First-principles data

compound	case	functional	remark	result
dissociation of adsorbed Ti(CH₃)Cl into adsorbed Ti(CH₃) and an adsorbed Cl atom on Al-terminated γ-TiAl(110)	-	optB88-vdW//rev-vdW-DF2	the same calculation in rev-vdW-DF2 missed its lab check	ETS − EIS, with the adsorbed reactant as initial state 0.95 eV
formation of Al(CH₃CH(CH₂)CH₃)2* and (Cp)* from Al(CH₃CH(CH₂)CH₃)2(Cp)* on CoAl(110) terminated by both Al and Co atoms	-	r²SCAN+rVV10//rev-vdW-DF2	the same calculation in rev-vdW-DF2 missed its lab check; the energy of spin polarization is rev-vdW-DF2's; the barrier may be too low, as DFT didn't follow the whole path; the slab's lower magnetic state isn't used	ETS − EIS, with the adsorbed reactant as initial state 0.76 eV; saddle-point energy with respect to the gaseous reactant -2.76 eV
CH₂CC(a) → CH₂C(a) + C(a) on the ruthenium (0001) surface	-	RPBE//rev-vdW-DF2	-	ETS − EIS, with the adsorbed reactant as initial state 1.03 eV
formation of MoN* and Br* from MoNBr* on the Mo/N-terminated β-Mo₂N(001) slab	-	r²SCAN+rVV10//rev-vdW-DF2	the same calculation in rev-vdW-DF2 missed its lab check; the saddle has no imaginary mode on a rigid slab	ETS − EIS, with the adsorbed reactant as initial state 0.79 eV
the reaction CH3C(C)(CH3)NH2* → CH3C(C)CH3* + NH2* on Ir(111)	-	RPBE//rev-vdW-DF2	-	ETS − EIS, with the adsorbed reactant as initial state 0.89 eV
loss of one F atom from adsorbed BF₂ to the Rh(211) surface, leaving BF* and F*	-	RPBE//rev-vdW-DF2	-	ETS − EIS, with the adsorbed reactant as initial state 0.91 eV
loss of one H atom from adsorbed CHCHCO to the Co(0001) surface, leaving CCHCO* and H*	-	RPBE//rev-vdW-DF2	-	ETS − EIS, with the adsorbed reactant as initial state 0.63 eV
the reaction CCN* → C2* + N* on Co/Si-terminated CoSi(100)	-	r²SCAN+rVV10//rev-vdW-DF2	the same calculation in rev-vdW-DF2 missed its lab check; the slab's lower magnetic state isn't used	ETS − EIS, with the adsorbed reactant as initial state 1.39 eV
CH₃O_ad → HCHO_ad + H_ad on TiSi₂(021) (C49 phase, Si termination, axes b > c > a)	-	RPBE//rev-vdW-DF2	-	ETS − EIS, with the adsorbed reactant as initial state 1.88 eV
loss of one H atom from adsorbed CH₃NC(CH₃)NCH to the Ni(111) surface, leaving CH₃NC(CH₃)NC* and H*	-	r²SCAN+rVV10//rev-vdW-DF2	the same calculation in rev-vdW-DF2 missed its lab check	ETS − EIS, with the adsorbed reactant as initial state 0.64 eV
H–N bond scission of NH* to H* + N* over the Co/Si termination of CoSi₂(110)	-	r²SCAN+rVV10//rev-vdW-DF2	the same calculation in rev-vdW-DF2 missed its lab check	ETS − EIS, with the adsorbed reactant as initial state 1.75 eV
the reaction AlH3(N(CH3)3)* → AlH2(N(CH3)3)* + H* on Al/Ni-terminated NiAl(110) precovered with 2.4 acac per nm²	1.64 nm² cell, acac: acetylacetonate	r²SCAN+rVV10//rev-vdW-DF2	the same calculation in rev-vdW-DF2 missed its lab check on clean surfaces' barriers	ETS − EIS, with the adsorbed reactant as initial state 0.24 eV; saddle-point energy with respect to the gaseous reactant -1.93 eV
reaction cyclo[CCHCHCHCH]* → cyclo[CCCHCHCH]* + H* on Mo/Si-terminated tetragonal MoSi2(110)	-	rev-vdW-DF2	this method missed its lab check	ETS − EIS, with the adsorbed reactant as initial state 0.56 eV
surface dissociation step Al(CH₂CHCH₂)Cl* + * → Al(CH₂CHCH₂)* + Cl* on Al/Rh-terminated RhAl(110)	-	r²SCAN+rVV10//rev-vdW-DF2	the same calculation in rev-vdW-DF2 missed its lab check	ETS − EIS, with the adsorbed reactant as initial state 0.58 eV
dissociation of adsorbed MoCl₄ into adsorbed MoCl₃ and Cl on Zn-precovered Mo(110) (14.3 Zn atoms per nm²)	supercell area of 1.12 nm²	r²SCAN+rVV10//rev-vdW-DF2	the same calculation in rev-vdW-DF2 missed its lab check on clean surfaces' barriers	ETS − EIS, with the adsorbed reactant as initial state 1.00 eV; saddle-point energy with respect to the gaseous reactant -1.86 eV; transition-state destabilization relative to the clean surface, both energies referenced to the gas (positive = less stable) 3.87 eV
SiI₄* → SiI₃* + I* on the Si-terminated NiSi₂(111) surface	-	rev-vdW-DF2	this method missed its lab check; an adsorbate has partly split	ETS − EIS, with the adsorbed reactant as initial state 0.05 eV
COH* → CO* + H* on the Si-terminated TaSi₂(101̄2) surface	-	RPBE//rev-vdW-DF2	-	ETS − EIS, with the adsorbed reactant as initial state 0.60 eV
elementary step Ta(NH)I₄* → Ta(NH)I₃* + I* on the N-terminated (101̄1) surface of ε-phase TaN	-	rev-vdW-DF2	this method missed its lab check; a reactant or product has no intact minimum	ETS − EIS, with the adsorbed reactant as initial state 0.04 eV
loss of one H atom from adsorbed AlH₃Cl to the Cu(111) surface, leaving AlH₂Cl* and H*	-	rev-vdW-DF2	this method missed its lab check	ETS − EIS, with the adsorbed reactant as initial state 0.09 eV
N atom transfer from adsorbed CH₃N to the Si-terminated (112) surface of tetragonal WSi₂, leaving CH₃*	-	r²SCAN+rVV10//rev-vdW-DF2	the same calculation in rev-vdW-DF2 missed its lab check	ETS − EIS, with the adsorbed reactant as initial state 2.11 eV
reaction Ti(N(CH3)2)4* → Ti(CH3NCH2)(N(CH3)2)3* + H* on Si-terminated TiSi(210) (axes b < c < a)	-	rev-vdW-DF2	this method missed its lab check	ETS − EIS, with the adsorbed reactant as initial state 0.67 eV; saddle-point energy with respect to the gaseous reactant -1.20 eV
surface dissociation step CH₃C(O)CHC(CH₂)O* + * → CH₃C(O)CHCCH₂* + O* on Al/Sc-terminated Al₃Sc(111)	-	r²SCAN+rVV10//rev-vdW-DF2	the same calculation in rev-vdW-DF2 missed its lab check	ETS − EIS, with the adsorbed reactant as initial state 0.44 eV
the reaction SiF2I2* → SiFI2* + F* on Si-terminated NbSi2(10-12)	-	r²SCAN+rVV10//rev-vdW-DF2	the same calculation in rev-vdW-DF2 missed its lab check; a lower path, on which other bonds change too, may exist; DFT didn't follow the whole path	ETS − EIS, with the adsorbed reactant as initial state 0.70 eV; saddle-point energy with respect to the gaseous reactant 0.16 eV
COH* → OH* + C* on Ru/Si-terminated RuSi(110) (CsCl structure)	-	RPBE//rev-vdW-DF2	the surface itself rearranges	ETS − EIS, with the adsorbed reactant as initial state 1.15 eV
the reaction Ti(C2H4)F3* → TiF3* + C2H4* on Al-terminated Al3Ti(110)	-	optB88-vdW//rev-vdW-DF2	the same calculation in rev-vdW-DF2 missed its lab check	ETS − EIS, with the adsorbed reactant as initial state 0.82 eV
Al(N(CH₃)₂)F₂(ad) dissociation to Al(N(CH₃)₂)F(ad) + F(ad) over Al₃Ta(110) (Al termination)	-	rev-vdW-DF2	this method missed its lab check; the top lies below the separated reactants or products	ETS − EIS, with the adsorbed reactant as initial state 0.70 eV; saddle-point energy with respect to the gaseous reactant -2.04 eV
SiH₃SiHSiH₃_ad → SiH₃SiH_ad + SiH₃_ad on ZrSi₂(021) (Si-term., c < a < b)	-	r²SCAN+rVV10//rev-vdW-DF2	the same calculation in rev-vdW-DF2 missed its lab check; an earlier saddle may be higher	ETS − EIS, with the adsorbed reactant as initial state 0.42 eV
the reaction Ti(NH3)Br* → Ti(HBr)(NH2)* on N/Ti-terminated TiN(100)	-	rev-vdW-DF2	this method missed its lab check; a lower path, on which other bonds change too, may exist	ETS − EIS, with the adsorbed reactant as initial state 2.39 eV
OH* dissociation to H* and O* on δ-Ni₂Si(100) with Ni termination (indexed with b < a < c)	-	r²SCAN+rVV10//rev-vdW-DF2	the same calculation in rev-vdW-DF2 missed its lab check	ETS − EIS, with the adsorbed reactant as initial state 1.27 eV
reaction Al(N(CH3)3)* → Al* + N(CH3)3* on Al-terminated θ-CuAl2(001)	-	RPBE//rev-vdW-DF2	-	ETS − EIS, with the adsorbed reactant as initial state 0.45 eV
loss of one H atom from adsorbed AlHF₂ to the W(110) surface, leaving AlF₂* and H*	-	optB88-vdW//rev-vdW-DF2	the same calculation in rev-vdW-DF2 missed its lab check	ETS − EIS, with the adsorbed reactant as initial state 0.06 eV; saddle-point energy with respect to the gaseous reactant -2.38 eV
dissociation of adsorbed SiH₂I into adsorbed SiH₂ and I on Ni/Si-terminated NiSi(010) (b < a < c setting)	-	RPBE//rev-vdW-DF2	-	ETS − EIS, with the adsorbed reactant as initial state 0.21 eV